Computed values

r2SCAN+rVV10 predicts that Sr$_{3}$Bi$_{2}$O (Cmcm) has a volume of 30.5 Å³ per atom. r²SCAN predicts that Ti$_{5}$Al$_{2}$ (C2/m) has a volume of 16.7 Å³ per atom. r²SCAN gives MoCrPt14 (P4/mmm) a volume of 15.1 Å³ per atom. r²SCAN gives Sc$_{6}$IrGa$_{5}$ (Cmmm) a volume of 18.2 Å³ per atom. r²SCAN predicts that MgPd4Ga2 (Cc) has a volume of 15.3 Å³ per atom. r²SCAN predicts that CrFe$_{2}$Pt$_{9}$ (P4/mmm) has a volume of 14.7 Å³ per atom. r²SCAN predicts that La$_{2}$Cu$_{4}$Ge$_{3}$As (P4mm) has a volume of 18.1 Å³ per atom. r2SCAN+rVV10 gives Sn$_{3}$Te$_{2}$Se (P-3m1) a volume of 29.9 Å³ per atom. r²SCAN predicts that W2Co3Rh3 (Amm2) has a volume of 13.0 Å³ per atom. r²SCAN predicts that Ba$_{2}$Pd$_{4}$AgSb$_{3}$ (P-4m2) has a volume of 24.0 Å³ per atom. r²SCAN predicts that Ni$_{6}$PdCu$_{5}$ (Immm) has a volume of 11.2 Å³ per atom. r²SCAN gives GdSiO$_{3}$(OH) (P2$_{1}$/c) a volume of 11.5 Å³ per atom. r²SCAN gives BaScMgSn2 (I-4m2) a volume of 30.1 Å³ per atom. r²SCAN gives La$_{3}$Co$_{7}$Pd$_{2}$ (R-3m) a volume of 16.6 Å³ per atom. r²SCAN predicts that YRhCu (P-6m2) has a volume of 18.6 Å³ per atom. r²SCAN gives Pd$_{9}$AlSn$_{2}$ (P4/mmm) a volume of 15.5 Å³ per atom.